rev-vdW-DF2 gives HfSnP₂I₂ (space group Pm, monoclinic) a mean atomic volume of 29.9 Å3/atom.